Calculations on the reaction SiH3N(CH3)2* → N(CH3)2* + SiH3* on Si-terminated tetragonal MoSi2(112) precovered with 14.5 F per nm² (1.24 nm² cell) with RPBE//rev-vdW-DF2 (remark: the surface itself rearranges; the layer has a lower arrangement that the search missed; the barrier may be too high, as the path starts above the reactants' lowest state; the layer rearranges into a higher form than its reference, and a lower one may exist; may include a further rebuilding of the surface; the reactant is unbound in this method, so this means little) yield a transition-state energy relative to the adsorbed reactant of 3.79 eV.

With r2SCAN+rVV10//rev-vdW-DF2, we obtain for the reaction CCHCCCHCHCC* → CHCCCHCHCC* + C* on Rh(100) (remark: the same calculation in rev-vdW-DF2 missed its lab check; close to its periodic image, so may depend on the cell's size) a transition-state energy relative to the adsorbed reactant of 0.88 eV.

Calculations on the reaction AlCpI* → AlI* + (Cp)* on Al/Cu-terminated θ-CuAl2(101) with r2SCAN+rVV10//rev-vdW-DF2 (remark: the same calculation in rev-vdW-DF2 missed its lab check) yield a transition-state energy relative to the adsorbed reactant of 0.37 eV.

Calculations on *Mo(PF3)6 → *Mo(PF3)5 + *PF3 on the Si-terminated (110) facet of Mo5Si3 with RPBE//rev-vdW-DF2 (remark: the reactant is unbound in this method, so this means little) yield a transition-state energy relative to the adsorbed reactant of 1.61 eV.

Calculations on the reaction MoF5* → MoF4* + F* on Si-terminated Mo3Si(110) precovered with 14.8 F per nm² (surface cell area 1.35 nm²) with rev-vdW-DF2 (remark: this method missed its lab check on clean surfaces' barriers; the surface itself rearranges; an adsorbed state may be short-lived; the layer has a lower arrangement that the search missed; the layer rearranges into a higher form than its reference, and a lower one may exist; may include a further rebuilding of the surface; only an estimate, as no saddle converged) yield a transition-state energy relative to the adsorbed reactant of 1.64 eV.

Calculations on the reaction Ru(dmbd)* → Ru* + dmbd* on Al/Ru-terminated RuAl(110) (dmbd: 2,3-dimethylbutadiene) with r2SCAN+rVV10//rev-vdW-DF2 (remark: the same calculation in rev-vdW-DF2 missed its lab check; a much lower path may exist; DFT didn't follow the whole path; the slab's lower magnetic state isn't used) yield a transition-state energy relative to the adsorbed reactant of 1.13 eV.

Calculations on the reaction Ni(acac)2* → Ni(CH3C(O)CHC(CH2)O)(acac)* + H* on Ni/Si-terminated NiSi(111) precovered with 1.3 acac per nm² (1.54 nm² cell, acac: acetylacetonate) with RPBE//rev-vdW-DF2 (remark: the reactant is unbound in this method, so this means little) yield a transition-state energy relative to the adsorbed reactant of 1.33 eV.

With rev-vdW-DF2, we obtain for bromine loss from adsorbed CH3Br (CH3Br* → CH3* + Br*) on the Si/Ti-terminated C54-TiSi2(131) slab with bulk axes a < b < c (remark: this method missed its lab check) a transition-state energy relative to the adsorbed reactant of 0.51 eV and an ETS relative to the gas-phase reactant of -0.48 eV.

Calculations on the reaction Al(N(CH3)2)2(MeCp)* → Al(N(CH3)2)(MeCp)* + N(CH3)2* on Al-terminated D023-ZrAl3(110) with rev-vdW-DF2 (remark: this method missed its lab check) yield a transition-state energy relative to the adsorbed reactant of 0.51 eV and an ETS relative to the gas-phase reactant of -2.59 eV.

Calculations on Cl elimination from adsorbed SiHCl3 to adsorbed SiHCl2 on Si-terminated ZrSi2(021) (lattice axes c < a < b) with optB88-vdW//rev-vdW-DF2 (remark: the same calculation in rev-vdW-DF2 missed its lab check; the saddle is mainly another motion than the bond's breaking) yield a transition-state energy relative to the adsorbed reactant of 0.35 eV and an ETS relative to the gas-phase reactant of -0.12 eV.

With r2SCAN+rVV10//rev-vdW-DF2, we obtain for the reaction Ru(cymene)(chd)* → Ru(cymene)* + chd* on Ru(10-15) precovered with 5.9 CO per nm² (1.69 nm² cell, chd: 1,3-cyclohexadiene, cymene: p-cymene) (remark: the same calculation in rev-vdW-DF2 missed its lab check on clean surfaces' barriers; an adsorbate's ring lies on the surface, and has nearly left its metal) a transition-state energy relative to the adsorbed reactant of 0.66 eV.

With optB88-vdW//rev-vdW-DF2, we obtain for the elementary step Mo(CH2CHCH2)(CO)2* + * → Mo(CO)2* + CH2CHCH2* on Mo(111) (remark: the same calculation in rev-vdW-DF2 missed its lab check; the barrier may be far too high, as the path may not begin at the reactant's lowest pose) a transition-state energy relative to the adsorbed reactant of 0.70 eV.

With optB88-vdW//rev-vdW-DF2, we obtain for the decomposition of adsorbed SiCl2N(C(CH3)(NCH3))(CH3) to adsorbed SiClN(C(CH3)(NCH3))(CH3) and adsorbed Cl over the Co/Si-terminated (110) surface of CoSi2 (remark: the same calculation in rev-vdW-DF2 missed its lab check) a transition-state energy relative to the adsorbed reactant of 0.23 eV.

With rev-vdW-DF2, we obtain for Ta(NH3)I5* decomposition to TaI5* and NH3* over the N-terminated (10-11) facet of epsilon-TaN (remark: this method missed its lab check; the path may rise further; only an estimate, as no saddle converged; a reactant or product has no intact minimum; further bonds break past the saddle) a transition-state energy relative to the adsorbed reactant of 0.05 eV.

With rev-vdW-DF2, we obtain for the reaction Hf(HCl)Cp(NH)Cl* → HfCp(NH)Cl* + HCl* on Hf/N-terminated HfN(100) (remark: this method missed its lab check; only an estimate, as no saddle converged; a reactant or product has no intact minimum) a transition-state energy relative to the adsorbed reactant of 0.13 eV.

With RPBE//rev-vdW-DF2, we obtain for the reaction Si(CH3)2(OCH(CH2N(CH3)2)(CH3))* → Si(CH3)(OCH(CH2N(CH3)2)(CH3))* + CH3* on Ni(111) a transition-state energy relative to the adsorbed reactant of 0.70 eV.

With rev-vdW-DF2, we obtain for the reaction SiH3Cl* → SiH3* + Cl* on Si-terminated HfSi(210) (axes b < c < a) (remark: this method missed its lab check; it probably has a faster way to split) a transition-state energy relative to the adsorbed reactant of 0.02 eV and an ETS relative to the gas-phase reactant of -1.56 eV.

Calculations on the reaction TiCpCl3* → TiCl3* + (Cp)* on Si/Ti-terminated Ti5Si3(0001) with optB88-vdW//rev-vdW-DF2 (remark: the same calculation in rev-vdW-DF2 missed its lab check; the program warned about an electronic state; it probably has a faster way to split; the saddle is mainly another motion than the bond's breaking) yield a transition-state energy relative to the adsorbed reactant of 1.30 eV and an ETS relative to the gas-phase reactant of -1.29 eV.

With RPBE//rev-vdW-DF2, we obtain for the reaction SiH2Cl2* → SiHCl2* + H* on Si-terminated tetragonal WSi2(112) precovered with 4.8 CH3 per nm² (1.24 nm² cell) (remark: the surface itself rearranges; the saddle is mainly another motion than the bond's breaking; the reactant is unbound in this method, so this means little) a transition-state energy relative to the adsorbed reactant of 1.82 eV.

Calculations on the reaction Ni(CH2CHCH2)2* → Ni(CH2CHCH2)* + CH2CHCH2* on Si-terminated NiSi2(111) precovered with 7.8 Cl per nm² (1.15 nm² cell) with rev-vdW-DF2 (remark: this method missed its lab check on clean surfaces' barriers; it may split as it lands; the surface itself rearranges; the layer rearranges into a higher form than its reference, and a lower one may exist) yield a transition-state energy relative to the adsorbed reactant of 1.04 eV.

With rev-vdW-DF2, we obtain for the reaction C2H5* → CH3CH* + H* on Al/Cu-terminated η2-CuAl(001) (axes b < c < a) (remark: this method missed its lab check) a transition-state energy relative to the adsorbed reactant of 1.71 eV.

With r2SCAN+rVV10//rev-vdW-DF2, we obtain for the reaction Ir(hfac)(CO)2* → Ir(hfac)(CO)* + CO* on Ir(211) precovered with 1.1 hfac per nm² (1.82 nm² cell, hfac: hexafluoroacetylacetonate) (remark: the same calculation in rev-vdW-DF2 missed its lab check on clean surfaces' barriers) a transition-state energy relative to the adsorbed reactant of 0.01 eV, an ETS relative to the gas-phase reactant of -4.72 eV and a transition-state energy relative to that on the clean surface, both referenced to the gas phase of 0.27 eV.

With optB88-vdW//rev-vdW-DF2, we obtain for the reaction Pt(CH2CHCH)* → Pt* + CH2CHCH* on Pt(111) (remark: the same calculation in rev-vdW-DF2 missed its lab check) a transition-state energy relative to the adsorbed reactant of 0.71 eV.

Calculations on SiBr(CH3)2* dissociation to Si(CH3)2* + Br* at the (110) surface of tungsten with RPBE//rev-vdW-DF2 yield a transition-state energy relative to the adsorbed reactant of 0.10 eV.